Calculated properties

r²SCAN+U gives trigonal CrHoTeO6 (space group P-31c) (at a temperature of 600 K) a lattice contribution to the thermal conductivity parallel to a of 6.1 W/m·K, a phonon thermal conductivity along b of 6.1 W/m·K and a phonon thermal conductivity parallel to c of 5.1 W/m·K. r²SCAN+rVV10 gives monoclinic CrPTeS3 (space group C2/m) (at a temperature of 600 K) a lattice contribution to the thermal conductivity parallel to a of 3.8 W/m·K, a phonon thermal conductivity along b of 2.7 W/m·K and a phonon thermal conductivity parallel to c of 0.63 W/m·K. r2SCAN gives MgHgS2 (space group R3m) (at 300 K) a κ_lat of 3.2 W/m·K, a κL (isotopically pure) of 3.3 W/m·K, a κL at 100 nm grain size of 2.5 W/m·K, a lattice contribution to the thermal diffusivity of 2.1 mm²/s, a constant-volume volumetric heat capacity ρc_v of 1.55 MJ/(m³ K) and a heat-capacity-weighted phonon–phonon linewidth in per cent of frequency of 4.1. r2SCAN gives monoclinic RbSbO2 (space group C2/c) (at a temperature of 300 K) a lattice contribution to the thermal conductivity parallel to a of 1.7 W/m·K, a phonon thermal conductivity along b of 0.70 W/m·K and a phonon thermal conductivity parallel to c of 3.1 W/m·K. r2SCAN gives alpha-Pt3Nb (at a temperature of 300 K) (remark: metallic, and in good metals electrons carry most of the heat; the lattice part leaves out scattering by electrons, so may be too high) a lattice contribution to the thermal conductivity parallel to a of 4.8 W/m·K, a phonon thermal conductivity along b of 5.4 W/m·K and a phonon thermal conductivity parallel to c of 4.2 W/m·K. r2SCAN gives monoclinic beryllium metaphosphate (space group P21/c) (at a temperature of 600 K) a κ_lat of 2.5 W/m·K, a κL (isotopically pure) of 2.5 W/m·K, a κL at 100 nm grain size of 2.3 W/m·K, a lattice contribution to the thermal diffusivity of 0.84 mm²/s, a constant-volume volumetric heat capacity ρc_v of 2.93 MJ/(m³ K) and a heat-capacity-weighted phonon–phonon linewidth in per cent of frequency of 4.3. r2SCAN gives CaIn2SnO6 (space group R3) (at 600 K) a κ_lat of 4.8 W/m·K, a κL (isotopically pure) of 4.9 W/m·K, a κL at 100 nm grain size of 3.3 W/m·K, a lattice contribution to the thermal diffusivity of 1.6 mm²/s, a constant-volume volumetric heat capacity ρc_v of 2.98 MJ/(m³ K) and a heat-capacity-weighted phonon–phonon linewidth in per cent of frequency of 3.9. r2SCAN predicts that LiErO2 (space group P21/c) (at 600 K) has a κ_lat of 3.0 W/m·K, a κL (isotopically pure) of 3.0 W/m·K, a κL at 100 nm grain size of 2.4 W/m·K, a lattice contribution to the thermal diffusivity of 0.95 mm²/s, a constant-volume volumetric heat capacity ρc_v of 3.12 MJ/(m³ K) and a heat-capacity-weighted phonon–phonon linewidth in per cent of frequency of 6.9.